DFT results

| formula | symmetry | system | theory | remark | result |
|---|---|---|---|---|---|
| zinc blende GaN doped with Ge on 18.8% of cation sites, charge-compensated by cation vacancies on 6.25% of cation sites | - | stress-free, one quasi-random Ga36Ge9N48 cell | HSE06 on r2SCAN+rVV10 geometries | not checked against measurements | ΔE relative to wurtzite 33.6 meV per formula unit |
| F–Cu pair (neutral atoms, isolated) | - | lowest electronic state found, head-on collision, by centre-of-mass energy | scalar-relativistic MP2 | not checked against measurements | closest-approach distance at 1000 eV 0.3987 Å; closest-approach distance at 3000 eV 0.2562 Å |
| inward migration of oxygen at the Al/Ni-terminated (110) surface of NiAl | - | the most weakly bound atom of an adsorbed layer of 5.7 O atoms/nm² (4 per cell), with the others left on the surface, from its most stable site on the surface to that up to 2.15 Å deep | rev-vdW-DF2 | not checked against measurements; metastable, as a structure with another adatom moved lies lower; the saddle leads to a state with another adatom moved | pre-exponential factor k0 of the rate coefficient at 300 °C 6.6e+12 s⁻¹ |
| Ir_4 cluster on TiN(111) with O at 100% of the next-layer N sites | - | unreacted with the surface | r2SCAN+rVV10 | this method missed its lab check; an idealized termination; the flat form isn't level | energy of the heaped or upright form less the flat-lying form -0.78 eV |
| amorphous In-Ga-Zn oxide (In:Ga:Zn = 2:1:1) | - | O atom (neighbours Ga at 1.87 Å (which has 4 O), Zn at 1.96 Å (4 O), In at 2.21 Å (6 O), In at 2.59 Å (6 O)), defect-free, quenched sample 7 | LAK ΔSCF on r2SCAN geometries | not checked against measurements; a learned potential made the glass | ΔBE(O 1s) relative to the O mean in the defect-free film 0.20 eV |
| otherwise H-covered Ge(110) | - | reaction Ge2H6(g) → GeH3* + GeH3* (dissociative adsorption) at two bonded surface atoms (bare Ge and bare Ge), 1.36 nm² cell | transition-state theory on rev-vdW-DF2//r2SCAN+rVV10 | r2SCAN+rVV10 missed its lab check on barriers | log10 of the number of barrier crossings per second per free site from the gas at 1 Torr, 300 °C -2.6; log10 of the number of barrier crossings per second per free site from the gas at 1 Torr, 400 °C -2.0; log10 of the number of barrier crossings per second per free site from the gas at 1 Torr, 500 °C -1.5; log10 of the rate coefficient in s⁻¹ for crossing the barrier out of the adsorbed state at 300 °C 5.5; log10 of the rate coefficient in s⁻¹ for crossing the barrier out of the adsorbed state at 400 °C 6.5; log10 of the rate coefficient in s⁻¹ for crossing the barrier out of the adsorbed state at 500 °C 7.2 |
| Σ3 [1-10] (110)/(114) ATGB in rocksalt TaC | - | - | PBEsol | not checked against measurements; the cut leaves faces that lie above the crystal's plain ones | work of separation per unit area 5.30 J m-2 |
| Cl-atom loss on electron ionization of gaseous LaCl3 (products: LaCl2⁺ + Cl + 2 e⁻) | - | - | ωB97M-V//ωB97X-D3(BJ) | not checked against measurements | thermodynamic energy threshold E_thr at 0 K 11.25 eV |
| gas-phase ion-pair formation e⁻ + InMe2(dmae) → InMe2⁻ + dmae⁺ (rearranged) + e⁻ | - | dmae: 2-dimethylaminoethoxo | B2GP-PLYP-D3(BJ)//ωB97X-D3(BJ) | not checked against measurements | thermodynamic energy threshold E_thr at 0 K 7.71 eV |
| the gas-phase dissociative electron attachment e⁻ + NbFCl2 → NbFCl⁻ + Cl | - | - | ωB97M-V//ωB97X-D3(BJ) | not checked against measurements; a ground state's spin is unsure | thermodynamic energy threshold E_thr at 0 K 3.18 eV |
| NO adsorbate on the clean (111) surface of iridium | - | coverage 0.98 per nm², intact | r2SCAN+rVV10 | - | slab deformation energy 0.23 eV; adsorbate contribution to the deformation energy 0.16 eV; adsorbate-surface interaction energy relative to the deformed fragments -2.53 eV; nonlocal correlation contribution to the adsorption energy (dispersion) -0.20 eV; ΔZPE_ads 0.07 eV; largest harmonic wavenumber of the adsorbed species 1498 cm^-1 |
| cyclo[C(C(C)(CH3))CHCC(C)CHCH]_ad + O_ad → cyclo[C(C(C)(CH2))CHCC(C)CHCH]_ad + OH_ad on the (10-11) surface of Ru | - | - | harmonic transition-state theory on r2SCAN+rVV10//rev-vdW-DF2 | the same calculation in rev-vdW-DF2 missed its lab check on barriers | base-10 logarithm of the per-site forward rate constant in s⁻¹ at 200 °C and unit coverages -4.0; base-10 logarithm of the per-site forward rate constant in s⁻¹ at 300 °C and unit coverages -1.1; base-10 logarithm of the per-site forward rate constant in s⁻¹ at 400 °C and unit coverages 1.0; log10 of the reverse rate constant in s⁻¹ at 300 °C, per site at unit coverages 3.3 |
| wurtzite GaN doped with 8.33% Gd on the cation sites | - | (0001) film at 0% biaxial strain, one quasi-random Ga44Gd4N48 cell, single domain | PBEsol | not checked against measurements | piezoelectric tensor component e33 1.02 C m⁻²; piezoelectric tensor component e31 -0.48 C m⁻²; piezoelectric tensor component e15 -0.30 C m⁻²; thin-film piezoelectric stress constant e31,f (clamped) -0.82 C m⁻² |
| Mo deposition on an Mo(110) substrate by thermal ALD with sequential exposures to MoO2Br2 and then (CH3)2NNH2 | - | doses: 10 Pa for 2 s then 100 Pa for 10 s, with 5 s purges | a mean-field microkinetic model on r2SCAN+rVV10//rev-vdW-DF2 (worse than guessing on published processes) | this model missed its lab check; saturation is unsure, as dense layers rebuild the surface; no growth of Mo; that may be false, as this functional puts deposition too far uphill | net per-cycle Mo growth at 200 °C 0.00 atoms/nm²; net per-cycle Mo growth at 300 °C 0.00 atoms/nm² |
| fragmentation of an isolated CHF2OCH3 molecule into CHF2⁻ and OCH3 upon electron attachment | - | parent molecule: difluoromethyl methyl ether | B2GP-PLYP-D3(BJ)//ωB97X-D3(BJ) | not checked against measurements | thermodynamic energy threshold E_thr at 0 K 3.62 eV |
| H atom transfer from adsorbed SiHI to the Si-terminated CoSi2(111) surface, leaving SiI* | - | - | optB88-vdW//rev-vdW-DF2 | the same calculation in rev-vdW-DF2 missed its lab check | intrinsic activation energy of the surface step, from the adsorbed reactant 0.75 eV |
| niobium metal | Im-3m | suspended 0.83 nm diameter [110]-oriented nanowire, 14 atoms per repeat, 300 K, current along the wire | PBEsol + non-self-consistent spin-orbit coupling on rescaled r2SCAN geometries | not checked against measurements; functionals differ widely on its moments; run without spin, though it may be magnetic | ballistic quantum conductance at ΔEF = -0.2 eV 5.41 G₀; ballistic quantum conductance at ΔEF = -0.1 eV 5.88 G₀; ballistic quantum conductance at ΔEF = +0.1 eV 5.21 G₀; ballistic quantum conductance at ΔEF = +0.2 eV 5.77 G₀ |
| 12-formula-unit anatase TiO2 cell containing 1 Zn_Ti and 1 oxygen vacancy (V_O) | - | lowest arrangement found, stress-free, space group Cm, the ideal anatase cell's axes a ≤ b | PBEsol | not checked against measurements | lattice parameter a 3.721 Å; b-axis length 3.812 Å; cell length c 9.817 Å; cell volume divided by the number of formula units 34.81 Å3; maximum angular distortion of the unit cell from 90° 0.7 ° |
| gas-phase dissociation AlH(NMe3) → Al(NMe3) + H | - | - | PBE0-D3(BJ)//ωB97X-D3(BJ) | not checked against measurements | bond dissociation energy (BDE) at 0 K 2.92 eV |
| Pca21-phase HfO2 doped with 12.5% Y and 6.25% Ge (cation-site basis) and containing 3.12% compensating O vacancies (O-site basis) | - | stress-free, one quasi-random Hf26Y4Ge2O62 cell, uniform polarization reversal through the tetragonal structure | r2SCAN+rVV10 | not checked against measurements; the tetragonal structure is distorted; the reversed state isn't stable | barrier toward the tetragonal phase 31.5 meV per formula unit |
| the aqueous cleavage of the Si-F bond of Si(SiH3)3-F (a cluster model of silicon after a halogen's etch) by OH⁻ | - | 1 further explicit water, etchant at 1 mol/L, associative path | ωB97M-V/C-PCM//B3LYP-D4 | this method missed its lab check; the change with temperature is unreliable; rough, as its top isn't a saddle; with so few waters the separated reactants lie too high, so the etchant seems too reactive | log10 of the per-bond transition state theory rate in s⁻¹ at 80 °C in 1 M etchant 7.1 |
| titanium trialuminide | I4/mmm | Sn diffusion via vacancies, on Al's site, paired with a vacancy of Al | RPBE on r2SCAN geometries | not checked against measurements; an upper bound; activation energies built on it missed their lab check | activation energy for migration within the (001) plane 0.87 eV; Em (3D), upper bound 1.42 eV; highest transition-state energy among the impurity hops, referenced to the ground-state impurity–vacancy complex 0.66 eV |
| reaction (Cp)* → CHCHCHCHCH* on Rh(111) precovered with 3.0 I per nm² | - | 1.01 nm² cell | optB88-vdW//rev-vdW-DF2 | the same calculation in rev-vdW-DF2 missed its lab check on clean surfaces' barriers | intrinsic activation energy of the surface step, from the adsorbed reactant 1.32 eV; reverse activation barrier from the adsorbed product 0.74 eV; ΔETS relative to the clean surface (gas-phase reference for both) 0.23 eV |
| polar orthorhombic (Pca21) HfO2 with Ti on 6.25% of the cation sites | - | stress-free, one quasi-random Hf30Ti2O64 cell, single domain, axis 1 the long one and 3 along the polarization as counted from fluorite | PBEsol | not checked against measurements | piezoelectric tensor component e33 -1.48 C m⁻²; piezoelectric tensor component e31 -2.09 C m⁻²; piezoelectric tensor component e32 -1.68 C m⁻²; piezoelectric tensor component e15 -0.37 C m⁻²; piezoelectric tensor component e24 0.70 C m⁻² |